We ran transition-state theory on rev-vdW-DF2//r²SCAN+rVV10 (no better than guessing on published processes) on the initial uptake of MoCl5 after the inhibitor trimethylamine (100 Pa; a layer with a one-molecule gap in each cell wherever it stays) on bare W(110) vs. amorphous Si$_{3}$N$_{4}$, NH$_{2}$ and NH densities 4.3 and 4.3 nm⁻² (precursor pressure at the surface 10 Pa) (remark: this method missed its lab check on sticking probabilities; first steps on ideal surfaces, not a film's selectivity; one patch of a glass that a learned potential made; the slab has a lower form; this approach missed its lab check on selectivity; uptake on Si3N4 may be too high; uptake on W(110) is rough) and found that its log10[uptake rate on W(110) / uptake rate on Si$_{3}$N$_{4}$] at 250 °C is 0.0 and its log10[uptake rate on W(110) / uptake rate on Si$_{3}$N$_{4}$] at 400 °C is 0.5.